* amorphous InGaZnO4 of low density (4.75 g/cm³), O atom (bonded to 2 In and 2 Zn; to 1 In and 2 Zn without the defect; 3.41 Å from the defect) at an O vacancy (charge +2; the missing O was bonded to 3 In; nearest metals In at 2.3 Å, In at 2.5 Å, In at 2.7 Å, Ga at 3.2 Å and Ga at 3.6 Å): HSE06 on r²SCAN geometries (remark: such values missed their lab check; a learned potential made the glass) ¹⁷O quadrupole coupling constant (C_Q) -3.46 MHz